Simulation summary

Compound & Space group & Case & measured & Method & Remark & Result \\
\hline
hexagonal TiB$_{2}$ & - & -4.5% equibiaxial strain in (0001) & - & DFT (r2SCAN) & - & near-Fermi-level density of states (DOS, window half-width ≈ 0.2 eV) 0.109 states/eV per atom; direction-averaged Drude plasma frequency 4.155 eV; intraband plasma frequency ω$_{p}$ (E ∥ ab) 4.162 eV; Drude plasma frequency for light polarized along c 4.139 eV; direction-averaged resistivity scaling figure of merit (ρ$_{0λ}$) 21.15 10⁻¹⁶ Ω m²; ρ$_{0λ}$ within the basal plane 20.77 10⁻¹⁶ Ω m² \\
rock-salt ZnO & Fm-3m & - & ZnO (wurtzite, P63mc): band gap = 3.4 eV (300 K) & DFT-PBEsol & - & computed direct band gap 2.216 eV \\
ScAl$_{2}$N$_{3}$ & P3m1, trigonal & [0001] axis strained uniaxially by +2% & - & DFT-PBE & - & computed direct band gap 3.041 eV \\
zinc-blende SiGe & - & - & Si0.5Ge0.5 (alloy, amorphous): optical gap = 1.43 eV (film, hydrogenated a-Si,Ge:H, about 50 at.% Ge, magnetron sputtered, Tauc plot) & hybrid DFT (HSE06) & - & computed band gap E$_{g}$ 1.13 eV \\
zinc-blende GaP & F-43m & -0.75% biaxial strain in the (001) plane & unstrained GaP (zincblende, F-43m): electron mass = 0.35 m_e & DFT-PBE & doubtful & electron effective mass m* 0.10 m_e \\
CuIr & P4/mmm & - & - & DFT-PBEsol & - & ρλ product along [001] 5.251 10⁻¹⁶ Ω m²; Poisson's ratio (Hill) 0.358; polycrystalline longitudinal sound velocity 4.729 km s⁻¹; polycrystalline transverse sound velocity 2.223 km s⁻¹; Θ$_{D}$ (elastic) 317.6 K \\
hexagonal WC & P-6m2, hexagonal & - & band gap = 0 eV (a metal, no gap) & AM05 & - & computed band gap E$_{g}$ 0.00 eV \\
ScAlN$_{2}$ & P4/mmm, tetragonal & under uniaxial strain of -1.5% in the [110] direction, other dimensions fixed & - & DFT (LDA) & - & electron effective mass m* 0.18 m_e \\